Simulation summary

compound; case; method; remark; electric quadrupole coupling constant C_Q of the O-17 nucleus [MHz]
amorphous InGaZnO4; "O atom (bonded to 2 In, 1 Ga and 1 Zn; to 2 In and 1 Ga without the defect; 2.85 Å from the defect) at interstitial H (charge -1; as a hydroxyl; nearest metals In at 2.4 Å, Zn at 2.5 Å, Ga at 2.6 Å, Zn at 2.9 Å and In at 3.0 Å)"; HSE06 on r2SCAN geometries; "such values missed their lab check; a learned potential made the glass; the structure isn't a minimum in HSE06; it may ionize in a larger cell; metals trap two of the electrons, and in HSE06 such forms are almost never as stable as charge +1"; 4.03